DFT results

With PBEsol on HSE06 geometries, we obtain for the Au interstitial in α-GaN (charge 0, spin 1/2, about C1 symmetry, nucleus: Ga with 4 N at 1.93 to 1.95 Å, 4.92 Å from the atom with the most spin) a quadrupole coupling eQVzz/h of ⁶⁹Ga of 2.46 MHz and a net spin on the atom (in its Voronoi cell) of 0.011 electrons. Calculations on K on the Ga site in β-Ga2O3 (charge -1, spin 1/2, on the Ga site with 6 O at a mean 2.00 Å, about C1 symmetry, nucleus: Ga with 6 O at 1.94 to 2.08 Å, 4.13 Å from the atom with the most spin) with r2SCAN on HSE06 geometries (remark: this charge is never the stable one) yield a quadrupole coupling eQVzz/h of ⁶⁹Ga of 10.7 MHz and a net spin on the atom (in its Voronoi cell) of 0.001 electrons.